DFT results

[PBEsol] CuPd (P6̄m2, #187): incompressibility = 185 GPa
[r2SCAN] SrNi₂Ga₃ (P6/mmm, #191): cell volume per atom = 16.7 Å³ per atom
[HSE06] Sr₂NiAu₃Zn₄ (Amm2, #38): average DOS within approximately ±0.4 eV of the Fermi level = 0.385 states/eV per atom, Γ-point frequency of the computational cell's topmost phonon branch = 212.9 cm⁻¹, excess enthalpy over a mechanical mixture of I4/mmm SrAu₂Zn₂ and I4/mmm SrNi₂Zn₂ = -6.599 meV per atom
[r2SCAN+D3(BJ)] Ba₄SbTe₂Cl (I4/mmm, #139) (remark: without LO-TO splitting): highest-frequency Γ mode without LO–TO splitting = 115 cm⁻¹
[WC] Ta₂WSi₆ (C222, #21): formation energy per atom = -0.47 eV/atom
[LDA] Rb4H2O2BrCl (Pm): computed band gap = 3.49 eV
[PBEsol] Na₂CN₂ (C2/m, #12): cell volume per atom = 12.9 Å³ per atom
[r2SCAN] SrCa₂PbSe₄ (P2/m, #10): average electron effective mass = 0.32 m_0